Computed values

compound, system, theory, remark, result
a-InGaZnO₄ (cooling rate 270 K/ps), "O atom (neighbours Ga at 1.87 Å (which has 4 O), Ga at 1.89 Å (4 O), Ga at 2.04 Å (4 O); 2.21 Å from the defect) at an O vacancy holding two H (charge 0; as two H on metals; the missing O was bonded to 2 In and 2 Ga; nearest metals Ga at 1.8 Å, In at 2.1 Å, Ga at 2.4 Å, In at 2.5 Å and In at 3.6 Å)", LAK ΔSCF on r²SCAN geometries, not checked against measurements; a learned potential made the glass, ΔEB(O 1s) with respect to the pristine-film O average 0.64 eV
low quartz (SiO₂), "nearest-neighbor Hᵢ–Al_Si pair, charge 0, atom: O with 1 Si at 1.59 Å and 1 Al at 1.69 Å, 1.7 Å from the defect", HSE06 ΔSCF on r²SCAN geometries, such values missed their lab check, O 1s core-level shift (CLS) referenced to the ideal bulk crystal -1.16 eV
HfO₂/SiO₂ gate stack on Si(001), O atom (bonded to 2 Si at 1.65 to 1.66 Å with an angle of 141°; 2.1 Å from the defect's centre; 0.1 Å into the Si from the Si/SiO2 interface at the channel's upper face) at a Si dangling bond (backed by two Si and one O) with added F (charge 0; 0.2 Å into the Si from the Si/SiO2 interface at the channel's upper face) in a stack, r²SCAN ΔSCF on HSE06 geometries, atoms' shifts narrowly missed their lab check; one small model of the interface, O 1s core-level shift (CLS) referenced to the same atom in the defect-free cell 0.17 eV
"ZrO₂(1̄11) (monoclinic, clean surface)", "O atom (bonded to H and C, and to Zr of the surface; donating an H bond to O) of intact adsorbed hexafluoroacetylacetone (enol), coverage 0.75 per nm²", PBEsol ΔSCF on r²SCAN+rVV10 geometries, "not checked against measurements; at best metastable, as a reacted form is lower", core-level O 1s binding-energy shift (relative to O bonded to H and C in gaseous Hhfac) -2.04 eV
bare Rh(111) surface, "O atom (bonded to C, and to Rh of the surface) of intact adsorbed EtCOOH, coverage 1.01 per nm²", PBEsol ΔSCF on r²SCAN+rVV10 geometries, not checked against measurements, "core-level O 1s binding-energy shift (relative to O bonded to C in gaseous EtCOOH, after adding the adsorbate-free surface's work function) -0.70 eV"
Si(111)–CH₃ (one Si–CH₃ bond on each surface Si), "O atom (in H2O, which has no bond to the surface; bonded to 2 H) of reacted H2O2 (split into H2O (with no bond to the surface) and O (on Si)), coverage 0.87 per nm²", PBEsol ΔSCF on r²SCAN+rVV10 geometries, "not checked against measurements; other products may be lower; less sure, as electrons probably drifted into a level that the hole pulls down", O 1s binding energy shift relative to the O atom bonded to H and O in gas-phase H₂O₂ -3.09 eV
"In-Ga-Zn oxide (amorphous, 1:3:2 metal atomic ratio)", "O atom (neighbours Ga at 1.88 Å (which has 5 O), In at 2.10 Å (5 O), In at 2.18 Å (6 O)), defect-free, quenched sample 3", r²SCAN ΔSCF, not checked against measurements; a learned potential made the glass, ΔEB(O 1s) with respect to the pristine-film O average -0.13 eV
amorphous HfO2 between TiN(001) electrodes with 5.2 more O per nm², O atom (bonded to 1 Al at 1.77 Å and 2 Hf at 2.12 to 2.16 Å; bonded to the added Al; 2.1 Å into the amorphous HfO2 from the electrode's outer plane) at Al on Ti's site (0.9 Å outside the electrode's outer plane) in a stack, r²SCAN ΔSCF, "atoms' shifts narrowly missed their lab check; one small model of the interface; the stack has a lower, rebuilt form; includes a wider rearrangement of the stack; atoms move off their sites", O 1s core-level shift (CLS) referenced to the same atom in the defect-free cell 0.65 eV